When Ca14Ti13H2O39 in Pm (no spin) is calculated with r²SCAN+U, the crystallographic density D_x is 3.81 g cm⁻³.
When orthorhombic Al2InN3 in Cmc2_1 is calculated with G0W0 with the Wannier-Mott model (from r²SCAN) (remark: with the binding by the Wannier-Mott model), the theoretical E_g^opt (G0W0+BSE) is 3.81 eV and the lowest zero-momentum exciton energy E_X (G0W0/BSE) is 3.81 eV.